Computed values

## Ca₃LaPd₄N₄ (P4/mmm)
r2SCAN+rVV10 results
calculated E_gap: 0.00 eV

## KN₃ (potassium azide) (R-3m)
HSE06 results
calculated E_gap: 5.48 eV

## Zr6AuIn (Fm-3m)
r²SCAN results
calculated E_gap: 0.00 eV

## Cu3Ge4Te2I7 (P3m1)
HSE06+D3 results
calculated E_gap: 0.92 eV

## Li₂GeSe₃ (Cmc2₁)
HSE06 results
calculated E_gap: 2.58 eV

## SrPb₃GeSe₅ (Cm)
HSE06 results
calculated E_gap: 1.40 eV

## Cs₃BaF₅ (P-6m2)
r²SCAN results
calculated E_gap: 6.16 eV

## Li₄AgCl₅ (R-3m)
DD-RSH-CAM with spin-orbit coupling results
calculated E_gap: 6.92 eV

## α-potassium ditelluride, start: r²SCAN
GW (G0W0 from r2SCAN) results
calculated E_gap: 2.00 eV

## PtSn₃S₂ (R32)
HSE06 results
calculated E_gap: 0.00 eV

## RhHgCd (P4/mmm)
r²SCAN results
calculated E_gap: 0.00 eV

## chalcopyrite AgGaSe2 (I-42d)
r2SCAN+D4 results
calculated E_gap: 0.88 eV
lab value: band gap = 1.8 eV

## Ti₂B₂C (R-3m)
r²SCAN results
calculated E_gap: 0.00 eV

## CsZnSb₂ (P2₁/c)
HSE06 results
calculated E_gap: 0.70 eV

## Rb₃Ta₃O₆(BO₃)₂ (P-62m)
HSE06 results
calculated E_gap: 4.16 eV

## LiOH (lithium hydroxide) (P4/nmm)
HSE06 results
calculated E_gap: 6.13 eV